Computed values

Crystal & Symmetry & Method & Volume dependence of the magnetic moment, ∂ln m/∂ln V & Bulk modulus of elasticity [GPa] \\
\hline
La$_{2}$Rh$_{6}$P & Fm$\bar{3}$m & DFT (r2SCAN) & 25.5 & 157 \\
La5Pb3I & P63/mcm & DFT (r2SCAN) & 0.31 & 48.6 \\